At the DFT-PBE level, Cu3AgO2 (R-3m) (remark: doubtful: the cell and its end members may not have kept one structure) shows a formation energy referenced to the Pn-3m phases of Cu2O and Ag2O of -27.24 meV/atom.